Calculated properties

r²SCAN+rVV10 gives the reaction GeH4(g) → GeH3* + H* (dissociative adsorption) at two neighbouring top atoms (bare C and bare C) on 4H-SiC(000-1) with all other sites capped by H (0.98 nm² cell) (remark: its electronic state is in doubt; the saddle covers only part of the step) a d(Ge–C) at the TS (bond formed) of 4.38 Å, a d(H–C) at the TS (bond formed) of 1.76 Å, a TS bond length of the Ge–H bond that is cleaved of 1.59 Å and a lower bound on the magnitude of the imaginary frequency at the transition state of 127 cm^-1.